r2SCAN+SOC gives tetragonal Mg-Pt-Ga compound MgPt5Ga in P4/mmm, tetragonal a density of states within about 0.4 eV of the Fermi energy of 0.731 states/eV per atom. PBEsol predicts that a cobalt atom occupying a nickel lattice site (CoNi) in orthorhombic zirconium nickel silicide (ZrNiSi2) in Cmcm, orthorhombic (1 out of 8) (remark: doubtful: it relaxed to a cell whose proportions differ from the given one's by over 8%) has a density of states within about 0.4 eV of the Fermi energy of 0.261 states/eV per atom. HSE06 predicts that cubic Mg-Pt-Zn-In compound Mg4Pt4ZnIn3 in P-43m, cubic has a cell volume per atom of 20.6 Å3/atom. HISS predicts that the (100) surface of InGa3N4 in I-42m (11.6 Å film) (remark: doubtful: it includes the strain energy of another functional's geometry) has a surface energy of 2.57 J/m^2. r2SCAN gives Pt3Cu2Al3 in P4mm a unit-cell edge length a of 3.949 Å and a lattice constant c of 7.326 Å. PBEsol gives orthorhombic palladium silicide (Pd5Si) in Cmcm, orthorhombic a density of states within about 0.4 eV of the Fermi energy of 0.709 states/eV per atom. LDA gives trigonal Pt-Ag compound PtAg2 in P-3m1, trigonal (remark: doubtful: it includes the strain energy of another functional's geometry) a formation enthalpy of -0.01 eV per atom. PBEsol predicts that the (11-20) surface of rhombohedral W-Co compound WCo in R-3m, rhombohedral (4.0 Å thick film) has a density of states within about 0.2 eV of the Fermi energy of 1.257 states/eV per atom, a spin polarisation in the vicinity of the Fermi level of -29.05 % and a largest local spin magnetic moment μ_spin of 0.907 μ_B. HSE12s gives L12 Cu3Pd a density of states within about 0.4 eV of the Fermi energy of 0.230 states/eV per atom. PBEsol+D3 gives a phosphorus atom occupying an oxygen lattice site (PO) (1-fold site) in rhombohedral silver arsenate in R3c, rhombohedral (1 out of 16) (remark: doubtful: it includes the strain energy of another functional's geometry) an energy of substitution of 1.85 eV. r2SCAN gives rhombohedral Cs-K-Li-Bi compound Cs3K2LiBi2 in R-3m, rhombohedral a compression modulus of 11 GPa. TASK predicts that the (110) surface of tetragonal silver aluminate in I-42d, tetragonal (5.2 Å thick film) has a calculated Eg (direct) of 2.751 eV.